Calculated properties

PBEsol run on SrAs2O6 (space group P-31m) (remark: without LO-TO splitting) finished: highest Γ-point phonon frequency = 727 cm^-1
MACE-MPA-0 (machine-learned potential) run on Al3NP2 (space group Imm2) (remark: without LO-TO splitting) finished: highest Γ-point phonon frequency = 594 cm^-1
MACE-MPA-0 (machine-learned potential) run on NiCaPN (space group P4/nmm) (remark: without LO-TO splitting) finished: highest Γ-point phonon frequency = 918 cm^-1
PET-MAD-S 1.6 (machine-learned potential) run on SnZn2Te2Se2 (space group P2), under 2 GPa pressure (remark: without LO-TO splitting) finished: highest Γ-point phonon frequency = 223 cm^-1
PBEsol run on Sc2SbBi (space group P63/mmc) (remark: without LO-TO splitting) finished: highest Γ-point phonon frequency = 245 cm^-1
SevenNet-l3i5 (machine-learned potential) run on MoHfGe (space group Pnma), +1% uniaxial deformation along [010] (remark: without LO-TO splitting) finished: highest Γ-point phonon frequency = 269 cm^-1
PET-MAD-S 1.6+D3(BJ) (machine-learned potential) run on AsSeCl (space group P3m1), under biaxial strain of +3% in the (0001) plane (remark: without LO-TO splitting) finished: highest Γ-point phonon frequency = 262 cm^-1
PBEsol run on Al2InP2As (space group P3m1), under biaxial strain of +3% in the (10-10) plane (remark: without LO-TO splitting) finished: highest Γ-point phonon frequency = 396 cm^-1